Formula; Symmetry; System; Theory; Remark; Result
a single Au adatom on monolayer WS2; -; -; PBEsol; the same calculation in r2SCAN+rVV10 missed its lab check on metal adatoms; energy change on adsorbing an isolated atom on the surface (negative if bound) -0.914 eV
transition state of the gas-phase silylation Cu(dmap)2 + SiH2Cl2 → Cu(SiHCl2)(dmap) + Hdmap; -; "doublet path, step 1 of 2; Hdmap: 1-dimethylamino-2-propanol, dmap: 1-dimethylamino-2-propoxide"; ωB97X-D3(BJ); -; "magnitude of the imaginary vibrational frequency 1373 cm-1; bond length d_Cu–Cl of the additional bond between the two reacting species 2.97 Å; Cu-Cl Mayer bond order (extra bond between the reactants) 0.12; Hirshfeld partial charge summed over the first reactant's atoms 0.27 e; net spin population (α − β) on the first reactant moiety 1.00"
ferroelectric orthorhombic hafnia; -; yttrium–zirconium defect pair (Y_Hf–Zr_Hf), charge 0, spin 1/2, about C1 symmetry, nucleus: Hf with 7 O at 2.02 to 2.22 Å, 2.2 Å from the atom with the most spin; DD-PBE0 on HSE06 geometries; the electron may be partly the host's own; Voronoi atomic spin population ρ -0.018 electrons
amorphous GaZnO_x (Ga/Zn = 1/1); -; "O atom (bonded to 2 Ga and 1 Zn; 2.96 Å from the defect) at interstitial H (charge +1; as a hydroxyl; nearest metals Ga at 2.4 Å, Zn at 2.6 Å, Ga at 3.2 Å, Zn at 3.4 Å and Zn at 3.6 Å)"; LAK on r2SCAN geometries; "such values missed their lab check; a learned potential made the glass; includes a lasting rearrangement of the glass"; electric quadrupole coupling constant C_Q of the O-17 nucleus 4.71 MHz
the gas-phase protolysis Sn(CH3)4 + CH3CH2OH → Sn(CH3CH2O)(CH3)3 + CH4; -; -; transition-state theory with Eckart tunneling on PW6B95-D3(BJ)//ωB97X-D3(BJ); the same calculation in ωB97M-V missed its lab check on rates; "common logarithm of the high-pressure limiting rate coefficient in cm³ molecule⁻¹ s⁻¹ at 100 °C -32.7; common logarithm of the high-pressure limiting rate coefficient in cm³ molecule⁻¹ s⁻¹ at 200 °C -28.8; common logarithm of the high-pressure limiting rate coefficient in cm³ molecule⁻¹ s⁻¹ at 300 °C -26.3; common logarithm of the high-pressure limiting rate coefficient in cm³ molecule⁻¹ s⁻¹ at 400 °C -24.4"
complex of Pt(CH₃)₃F₃ with Al(CH₃)₂F formed when Pt(CH₃)₂F₄ and Al(CH₃)₃ exchange ligands in the gas phase; -; spin multiplicity 1; ωB97M-V//ωB97X-D3(BJ); not checked against measurements; enthalpy relative to the separated reactants at 298 K -398.4 kJ/mol
wurtzite zinc(II) oxide; No. 186; antimony-for-zinc substitution (Sb_Zn), net spin moment: 0 μB for charge +3, 1 μB for charge +2, metastable defect configuration for charge +2; r2SCAN; "one charge is never the lowest (negative U); this method missed its lab check"; "E(3+/2+) - E_VBM 0.78 eV; E_CBM - E(3+/2+) 0.48 eV"
β-Si₃N₄(0001) with NH₂ and NH coverages of 6.0 and 6.0 nm⁻²; -; "band of the bend of CH bonded to two C and Ru (mixed with the C-C stretch of CH bonded to two C and Ru; the highest in wavenumber of 4 such; 2 modes per cell) at the reacting site after the step N-H* + RuCp2 → N-Ru(C5H5)* + CpH, slab model with a cell area of 1.5 nm²"; r2SCAN+rVV10; "not checked against measurements; the product may have lower forms"; IR intensity per cell with the field normal to the surface 0.7 km/mol